ordered Zn₀.₄Cd₀.₆S₀.₈Te₀.₂ [I4̄m2, No. 119]; Stillinger-Weber (force field); atomic volume 24 Å3/atom